first transition state, in water, for H₂O₂ cleaving the Sn-O bond of Sn(OH)₂F-OSn(OH)₃ (cluster representation of SnO₂) without breaking its own O-O bond, 3 further explicit waters, etchant at 1 mol/L, a path on which the metal first binds the new group; at this point: Sn-O forms
functional: ωB97M-V/SMD//B3LYP-D4
WBI(Sn–O_leaving): 0.43
IAO net charge q(Sn) of the central atom: 2.02 e
IAO atomic charge on the departing O atom: -0.85 e
WBI(Sn–O, forming): 0.05